Computed values

formula & symmetry & method & remark & result \\
\hline
Ce2SiO4Se & Pbcm & r²SCAN+U & - & V_zz at the Si nucleus 2.12 ×10²¹ V/m²; EFG asymmetry parameter η at the Si site 0.13; V_zz at the Se nucleus 2.34 ×10²¹ V/m²; EFG asymmetry parameter η at the Se site 0.72 \\
Sc2Ni2Sn & Immm & r2SCAN & metallic, and in good metals electrons carry most of the heat & bulk modulus divided by modulus of rigidity 3.48; longitudinal speed of sound 5.00 km s⁻¹; transverse wave speed c_T 2.28 km s⁻¹; mean acoustic wave velocity 2.57 km s⁻¹; Debye temperature (Θ_D) 297 K; κ_min 0.80 W/m·K \\